First-principles data

Within r2SCAN+D3(BJ)-ATM, the neutral In vacancy (next to 1 C and 3 O) in In2CO [R3m] (28-atom cell, from the pure elements) (remark: doubtful: it includes the strain energy of another functional's geometry) is found to have an energy of formation of 1.8 eV.
Within GGA-PBE, AuCuSn8 [C222] is found to have an atomic volume of 25 Å^3/atom.
Within r²SCAN, rock salt PbTe [Fm-3m] is found to have a longitudinal wave velocity of the polycrystalline aggregate of 3.138 km s⁻¹, a polycrystalline transverse sound velocity of 1.821 km s⁻¹ and a Debye characteristic temperature from elastic data of 184.5 K. When PbTe (Fm-3m) is measured, the longitudinal speed of sound is 2807 m/s, the transverse speed of sound is 1610 m/s (rock-salt, ultrasonic) and the Debye temperature is 130 K (rock salt, 300 K).
Within optB88-vdW, PtNiGe2 [Pmn21] (remark: doubtful: it includes the strain energy of another functional's geometry) is found to have a formation enthalpy of -0.3 eV atom⁻¹.
Pt substituting for Ru in LaRu2Al2B [P4/mmm] (1 in 8) was studied in MACE-MPA-0 (machine-learned potential), where its substitution energy equals -0.5 eV.
A sheet of WMoSe3Te [C2/m] (1 layer) was studied in vdW-DF2 (remark: doubtful), where its EA equals 4.3 eV.
A two-dimensional crystal of In2TeSe [Cm] (1 layer) was studied in PBE+D3(BJ), where its calculated bandgap energy equals 1.5 eV.
Within GGA-PBEsol, the (110) BSb surface [F-43m] (9.3 Å film) is found to have an ionization potential of 4.7 eV.
K6Au2Si5Ge3 [Pm] was studied in r²SCAN, where its calculated bandgap energy equals 1.0 eV.
Ga substituting for Pb (site 2 of 2) in Pb3Se2Te [C2/m] (1 in 15) was studied in HSE, where its calculated maximum bandgap in the neighbourhood of the Fermi energy equals 0.520 eV, its calculated highest occupied to lowest unoccupied eigenvalue gap equals 0.230 eV, its total spin moment m_s of the cell equals 1 μB and its largest on-site spin moment equals 0.203 μB.
Within HSEsol, GeSiN2O [P21] is found to have a calculated maximum bandgap in the neighbourhood of the Fermi energy of 5.372 eV and a calculated highest occupied to lowest unoccupied eigenvalue gap of 5.372 eV.
Cd6ZnHg3Se2Te8 [C2] was studied in GGA-PBEsol, where its ΔH_mix relative to Cd3Hg2SeTe4 (I-4m2) and Cd3Zn2SeTe4 (I-4m2) equals 0.053 meV per atom.
Within r²SCAN, a sheet of Janus PtSSe [P3m1] (1 layer) (remark: doubtful: it includes the strain energy of another functional's geometry) is found to have a formation enthalpy of -0.4 eV atom⁻¹.
A sheet of SbGaSe2S was studied in PBE+D3(BJ) (remark: doubtful), where its ionization potential equals 5.5 eV.
Within LDA, the (11-20) Ni2PAs surface [P-6m2] (7.0 Å film) is found to have a DOS near E_F (about ±0.2 eV) of 0.426 states/eV per atom.
Within LAK, Ti4NbN5 [Immm] is found to have a DOS near E_F (about ±0.4 eV) of 0.434 states/eV per atom.